Computed values

Crystal	Case	Theory	Remark	Energy of the transition state relative to the gas-phase reactant [eV]
splitting of chemisorbed HCl into chlorine and hydrogen adatoms on Ru(0001) pre-covered by chlorine at 6.9 atoms/nm²	slab area 1.02 × 10⁻¹⁴ cm² per cell	r²SCAN+rVV10//rev-vdW-DF2	the same calculation in rev-vdW-DF2 missed its lab check on clean surfaces' barriers; any barrier to entering the layer is left out; the saddle is mainly another motion than the bond's breaking	-0.04
reaction Ir(C2H4)2(Cp)* → Ir(cyclo[CCHCHCHCH])(C2H4)2* + H* on Ir(111) precovered with 1.2 (Cp) per nm²	slab area 1.61 × 10⁻¹⁴ cm² per cell	optB88-vdW//rev-vdW-DF2	the same calculation in rev-vdW-DF2 missed its lab check on clean surfaces' barriers; any barrier to entering the layer is left out	-0.64
the reaction Rh(C2H4)2(acac)* → Rh(CH3C(O)CHC(CH2)O)(C2H4)2* + H* on Rh(111) precovered with 7.6 CO per nm²	1.57 nm² cell, acac: acetylacetonate	optB88-vdW//rev-vdW-DF2	the same calculation in rev-vdW-DF2 missed its lab check on clean surfaces' barriers; any barrier to entering the layer is left out	-1.15